crystal	space group	system	functional	remark	heat of formation [eV/atom]
NaLaMoO5	P4/nmm, tetragonal	-	AM05	doubtful: it includes the strain energy of another functional's geometry	-2.43
InSb3Se2Te4	Pm	-	PBEsol+D3(BJ)	doubtful: it includes the strain energy of another functional's geometry	-0.18
Mg2HfSnO6	P4/mmm	-	r2SCAN+rVV10	doubtful: it includes the strain energy of another functional's geometry	-2.35
MnFePt	I4mm, tetragonal	-	DFT-PBEsol	doubtful: it includes the strain energy of another functional's geometry	-0.03
ordered Ge0.25Si0.75O2	P312, trigonal	P312 atomic arrangement with 50% mixed pairs	TPSS	doubtful: it includes the strain energy of another functional's geometry	-2.57
Ga6SbAs5	P3m1, trigonal	-	PBEsol+D3(BJ)	doubtful: it includes the strain energy of another functional's geometry	-0.21
KNaVF6	F-43m, cubic	-	DFT-PBE	doubtful: it includes the strain energy of another functional's geometry	-2.91
PtPd2CoSi4	Pm, monoclinic	-	DFT-PBE	-	-0.57